Calculated properties

r²SCAN predicts that an In atom (bonded to 5 O; 2.64 Å from the defect) at an O vacancy (charge +2; the missing O was bonded to 2 In and 1 Zn; nearest metals In at 2.3 Å, Zn at 2.4 Å, In at 2.6 Å, Zn at 2.9 Å and In at 3.1 Å) in amorphous In-Ga-Zn-O (In:Ga:Zn = 4:1:1) (remark: such values missed their lab check, which had only other elements; a learned potential made the glass) has a ¹¹⁵In quadrupole coupling C_Q (eQV_zz/h) of -292 MHz and a η (EFG) of 0.57. rev-vdW-DF2//r²SCAN+rVV10 predicts that the etch step (*N)2(*NH)SiF + HF(g) → (*N)2SiF2 + *NH2 (HF breaking the Si-N back bond (to *NH)) on a-Si₃N₄ surface model with 4.3 NH₂ sites and 4.3 NH sites per nm² (at the Si that starts bonded to F at 1.61, N at 1.70, N at 1.78 and N at 1.82 Å, whose 1.70 Å bond breaks, 1.16 nm² cell) (remark: not checked against measurements; a proton is already shared or passed in the adsorbed state; one patch of a glass that a learned potential made; one site of one small amorphous model; the surface is metastable, as it has a lower form) has an initial-state adsorption energy Ead (negative for binding) of -0.78 eV. HSE06 on r²SCAN geometries predicts that an O atom (bonded to 2 In and 1 Ga at 1.84 to 2.16 Å) in amorphous In-Ga-Zn-O (In:Ga:Zn = 3:2:1) (defect-free, quenched sample 4) (remark: such values missed their lab check; a learned potential made the glass) has a ¹⁷O quadrupole coupling C_Q (eQV_zz/h) of 3.84 MHz. r²SCAN-D4//rev-vdW-DF2 gives solid V(C8H7F3NO2)3 (C8H7F3NO2 has SMILES Cc1nc(C=C([O-])C(F)(F)F)oc1C) (molecular crystal, space group P21/c, 4 formula units per primitive cell) (remark: the same calculation in rev-vdW-DF2 missed its lab check on differences between like compounds) an electronic sublimation energy (no vibrational corrections) of 158.8 kJ mol⁻¹, a latent heat of sublimation at 298 K, estimated by subtracting 2RT from the static energy of 153.8 kJ mol⁻¹ and a D4 contribution to ΔE_sub (static) of 97.9 kJ mol⁻¹. r²SCAN-D4//ωB97X-D3(BJ) predicts that gaseous Ge(Me-amd)2 (name: bis(N,N'-dimethylacetamidinato)germanium) (remark: not checked against measurements) has an IE_v of 6.75 eV and an IE_ad of 6.23 eV. optB88-vdW//rev-vdW-DF2 gives the reaction Hf(MeCp)(CH3)* → Hf(CH3)* + (MeCp)* on Hf/N-terminated HfN(100) (remark: this method puts whole depositions too far uphill) a reaction energy at infinite separation of the adsorbed species of 1.19 eV. PBEsol on r²SCAN geometries predicts that vacancy-mediated migration of Fe in TaN (tantalum(III) nitride) (space group P6̄m2, no. 187) (on N's site, paired with a vacancy of N, rich limits set by the pure elements or spontaneous vacancies, ignoring other compounds) (remark: the same calculation in r2SCAN missed its lab check; may not be converged with the cell's size; a lower path may be missing; diffusion in real samples may be far faster) has an activation energy of diffusion with equilibrium vacancies, Ta-rich of 3.78 eV and an activation energy of diffusion with equilibrium vacancies, N-rich of 6.45 eV. GGA-PBEsol gives the surface step with line direction [001] on the (110) plane of Ir (iridium) (space group Fm3̄m, no. 225) (unreconstructed, one layer high, from the vicinal (320) surface with terraces 6.8 Å wide) a reduction in step energy per period due to relaxation of 51 meV, a broken-bond count per step-edge repeat length (terrace contribution subtracted, neighbour cut-off 3.25 Å) of 1, a repeat distance along the step of 3.84 Å and a step height h of 1.36 Å. HSE06 on r²SCAN geometries gives a Zn atom (bonded to 4 O at 1.87 to 2.11 Å) in amorphous In-Ga-Zn oxide (In:Ga:Zn = 2:3:1) (defect-free, quenched sample 4) (remark: such values missed their lab check; a learned potential made the glass) a ⁶⁷Zn C_Q of 29.5 MHz. r²SCAN ΔSCF on HSE06 geometries predicts that an O atom (bonded to 2 Si at 1.63 to 1.64 Å with an angle of 140°; 4.7 Å from the defect's centre; 5.3 Å into the amorphous SiO2 from the interface) at an O vacancy (charge 0; 4.3 Å into the amorphous SiO2 from the interface) in a stack of SiO₂-covered GaN(11̄00) (remark: atoms' shifts narrowly missed their lab check; one small model of the interface) has a ΔEB(O 1s) relative to the same atom in the defect-free system of -0.06 eV. GGA-PBEsol predicts that In-doped anatase TiO₂ with 1 In on the Ti sublattice and 1 H at interstitial sites per 16 f.u. (lowest arrangement found, stress-free, space group Pm, the ideal anatase cell's axes a ≤ b, single domain at 0 K and fixed strain) (remark: the same calculation in r2SCAN+rVV10 missed its lab check; the cell is polar, so this may be a frozen ferroelectric's response) has a lowest principal static dielectric constant of 27.4, an intermediate principal value of the static permittivity tensor of 66.2 and an ε_static (largest eigenvalue) of 89.0. PBEsol ΔSCF on r²SCAN+rVV10 geometries predicts that a Cl atom (bonded to Pt of the surface) of reacted SiMe3Cl (split into C3H9Si (on O) and Cl (on Pt)) on Pt(111)-(2×2)-O (θ = 1/4, fcc sites) (coverage 0.94 per nm²) (remark: its lab check passed, but had no case like this; other products may be lower) has a Cl 2p3/2 binding energy (referenced to the Fermi level, calibrated to one measured line) of 196.94 eV. LAK on r²SCAN geometries gives an O atom (bonded to 4 Zn; 3.31 Å from the defect) at an O vacancy holding two H (charge 0; as two H on metals; the missing O was bonded to 4 Zn; nearest metals Zn at 1.7 Å, Zn at 2.0 Å, Zn at 2.1 Å, Zn at 2.6 Å and In at 3.1 Å) in non-crystalline In-Zn oxide of metal composition In:Zn = 1:5 (remark: such values missed their lab check; a learned potential made the glass) a ¹⁷O quadrupole coupling C_Q (eQV_zz/h) of 2.46 MHz. GGA-PBEsol gives La-for-Ta substitution in the TiN(001)/a-Ta₂O₅/TiN(001) stack (excess O: 5.2 nm⁻²) (2.9 Å from the electrode's outer plane at interface 1, at a site bonded to 1 N + 6 O, 8.6×10¹³ per cm²) (remark: one site in one model; includes a wider rearrangement of the stack; not checked against measurements) a formation energy at the electrode's Fermi level (against double hcp La and bcc Ta) of -1.34 eV. r²SCAN predicts that InP (space group F-43m) doped with B to 1.2×10²¹ cm⁻³ (6.25% substitution of In) (periodic array of neutral dopants, at the undoped r2SCAN+rVV10 lattice, no spin-orbit coupling) (remark: not checked against measurements) has a number of free charge carriers in the host bands per impurity atom of 0.00. HSE gives interstitial O near the interface in model 2 of a-SiO₂ on a-InGaZnO₄ (1.1 Å into the amorphous SiO2 from interface 2, bonded to 1 In + 1 O at charge +1, bonded to 3 In at charge -2, Fermi level at the VBM of amorphous InGaZnO4, against O2 molecules) (remark: one site in one model; includes a wider rearrangement of the stack; the defect moves or rebonds away from this site; not checked against measurements) an E_f (q = -2) of 4.74 eV.